Calculated properties

crystal & case & method & remark & zinc-67 quadrupolar coupling C_Q [MHz] \\
\hline
amorphous InGaZnO$_4$ cooled from the melt at 270 K/ps & Zn atom (bonded to 4 O; 3.32 Å from the defect) at an O vacancy holding two H (charge +2; as one H on metal and a hydroxyl; the missing O was bonded to 1 In, 1 Ga and 2 Zn; nearest metals Ga at 1.8 Å, Zn at 2.1 Å, In at 2.3 Å, Zn at 2.5 Å and Zn at 3.3 Å) & HSE06 on r2SCAN geometries & such values missed their lab check; a learned potential made the glass & 22.8 \\